With DFT-r2SCAN, we obtain for Zr3Ti3N (Fd-3m) a states at the Fermi level of 0.77 per eV per atom.
With DFT-r2SCAN, we obtain for La2CuAgAs2O2 (No. 115) a states at the Fermi level of 0.49 per eV per atom.
With r²SCAN+rVV10, we obtain for Ca4Sb2N (I4/mmm) a states at the Fermi level of 0.41 per eV per atom.
With DFT-r2SCAN, we obtain for Co5Pt6Cu (No. 65) a states at the Fermi level of 0.67 per eV per atom.
Calculations on ErCoGa (Pnma) with DFT-r2SCAN yield a states at the Fermi level of 0.61 per eV per atom.
With DFT-r2SCAN, we obtain for TaRh3Ga2 (P4/mmm) a states at the Fermi level of 0.31 per eV per atom.
Calculations on ZrNiAl-type YbPdSn with DFT-r2SCAN yield a states at the Fermi level of 1.07 per eV per atom.
Calculations on ScPd6Ga (No. 65) with DFT-r2SCAN yield a states at the Fermi level of 0.46 per eV per atom.
With DFT-r2SCAN, we obtain for MnNi5Sb (P4/mmm) a states at the Fermi level of 0.63 per eV per atom.
Calculations on Co3RhSb4 (No. 10) with DFT-r2SCAN yield a states at the Fermi level of 0.49 per eV per atom.
Calculations on Zr2NiPtCu2In2 (No. 115) with DFT-r2SCAN yield a states at the Fermi level of 0.35 per eV per atom.
With DFT-r2SCAN, we obtain for Ca2CoIr3Ge4 (P-4m2) a states at the Fermi level of 0.43 per eV per atom.
Calculations on Sr2AgAu3As4 (No. 115) with DFT-r2SCAN yield a states at the Fermi level of 0.36 per eV per atom.
With DFT-r2SCAN, we obtain for ordered ScMg0.5Zn0.5Au2 (No. 166) a states at the Fermi level of 0.46 per eV per atom.
Calculations on Y2Cr2C3 (No. 12) with DFT-r2SCAN yield a states at the Fermi level of 0.41 per eV per atom.
With DFT-r2SCAN, we obtain for Fe6Ga (No. 166) a states at the Fermi level of 0.44 per eV per atom.